Computed values

Within PBEsol, CaCoSb₂ in #129 (at 8 GPa) is found to have a magnetic moment of 0.13 μ_B/atom.
Within PBEsol, cubic PbVO₃ (remark: doubtful: the k-mesh, or the interpolation on it, may be too coarse) is found to have a magnetic moment of 0.07 μ_B/atom.
Within WC, EuHCl in P4/nmm is found to have a magnetic moment of 2.33 μ_B/atom.
Within HSE06, Hf4Fe3Co in P4/mmm (remark: doubtful: the cell isn't fully relaxed) is found to have a magnetic moment of 0.50 μ_B/atom.